Simulation summary

ZnO, N_O–V_Zn complex, charge -2, spin 1/2, about Cs symmetry, nucleus: O with 4 Zn at 1.95 to 2.03 Å, 3.12 Å from the atom with the most spin, mean of 2 alike | r²SCAN on HSE06 geometries | ¹⁷O quadrupole coupling constant: 0.66 MHz | spin density integrated over the atom's Voronoi cell: 0.006 electrons
alpha-quartz SiO2, P_O, charge 0, spin 1/2, about C1 symmetry, nucleus: O with 2 Si at 1.61 to 1.62 Å, 3.35 Å from the atom with the most spin | r²SCAN on HSE06 geometries | ¹⁷O quadrupole coupling constant: -5.19 MHz | spin density integrated over the atom's Voronoi cell: 0.022 electrons